[HSE06+D3] Sb4AsPTeS3 (space group Cm): ΔE_mix vs. Cm Sb4As2TeS3 and Cm Sb4P2TeS3 = 5.533 meV atom⁻¹